Crystal & Symmetry & System & Method & Specific surface energy [J/m²] \\
\hline
In8Sn & No. 139 & (110) facet, d_slab = 6.8 Å & DFT-PBEsol & 0.48 \\